Pd2Ni2MgSc4 (No. 139) was studied in r2SCAN meta-GGA, where its density equals 5.68 g/cm³, its energy above competing phases equals 49 meV/atom, its cohesive energy equals 4.49 eV/atom and its states at Fermi level equals 0.66 per eV per atom.
GaAs, doped with 10^18.36 cm⁻³ Be, grown at 500 °C with anion share 0.57 was studied in r2SCAN (remark: an upper limit), where its log10 of the compensating charge per cm³ equals 12.
Within GGA-PBE, LaY3 (Pm-3m) is found to have a net magnetic moment of 0.00 μB/atom.
Within r2SCAN meta-GGA, the (001) facet of PtOsSi (No. 62) is found to have a surface energy of 2.11 J/m2.
Pt-covered Os(0001) strained by −2% at a temperature of 250 °C and a pressure of 10000 Pa was studied in RPBE (remark: counted from water less hydrogen), where its energy of adsorbed O equals 2.27 eV.
CeCsO2F (No. 123) was studied in r2SCAN+rVV10, where its volume equals 18.4 Å³/atom.
Within r2SCAN+rVV10, HgPd2Ac2 (No. 65) is found to have a net magnetic moment of 0.00 μB/atom.
antiperovskite CdNi3C was studied in GGA-PBEsol, where its net magnetic moment equals 0.00 μB/atom.
Within r2SCAN meta-GGA, BeMoTaB (No. 38) is found to have a volume of 11.3 Å³/atom.
Ti2In2O7 (No. 227) was studied in r2SCAN meta-GGA, where its density equals 5.91 g/cm³, its energy above competing phases equals 111 meV/atom and its cohesive energy equals 5.64 eV/atom.
Within r2SCAN meta-GGA, the (010) facet of Sn2In5Rh3 (No. 69) is found to have a surface energy of 1.01 J/m2.
TcPd9CAs (Pmm2) was studied in r2SCAN meta-GGA, where its largest atomic moment equals 0.80 μB, its magnetisation equals 0.00 T, its size of the spin polarisation at Fermi level equals 0.0 % and its lead of parallel spins over the best other order equals -5.3 meV per magnetic atom.
Within r2SCAN meta-GGA, Cd5Ti4N3 (No. 166) is found to have an elongation of the equilibrium shape of 1, a flatness of the equilibrium shape of 3.05, a share of the equilibrium shape on its main form of face of 59 %, a mean surface energy of the equilibrium shape of 0.65 J/m², a formation energy of a 5 nm particle of -0.918 eV per atom and a sphericity of the equilibrium shape of 0.70.
The (001) facet of ZnCuP (No. 62) was studied in PET-MAD (on structures that it relaxed, not DFT), where its barrier to splitting gaseous H2O by a learned potential, which relaxed the structures equals 0.15 eV and its barrier to splitting adsorbed H2O by a learned potential, which relaxed the structures equals 0.66 eV.
As measured, CuSe (P63/mmc) has a cohesive energy of 603 kJ/mol (heats of formation). As measured, CuSe (klockmannite, P63/mmc) has a density of 6.122 g/cm³ (298 K, X-ray density). Within r2SCAN meta-GGA, CuSe (P-3m1) is found to have a density of 6.01 g/cm³, a cohesive energy of 3.41 eV/atom and a states at Fermi level of 0.53 per eV per atom.
The (010) facet of copper aluminium disulphide (No. 8) was studied in HSE06, with the vacuum from r2SCAN+rVV10, where its ionisation energy by HSE06 equals 5.72 eV and its electron affinity by HSE06 at the most stable face equals 3.41 eV.